m-ZrO2, hydrogen interstitial, charge 0, spin 1/2, about C1 symmetry, nucleus: Zr with 7 O at 2.05 to 2.29 Å, 3.32 Å from the atom with the most spin | PBEsol on HSE06 geometries (remark: not checked against measurements; this charge is never the stable one) | ⁹¹Zr nuclear quadrupole coupling constant (NQCC) -20.6 MHz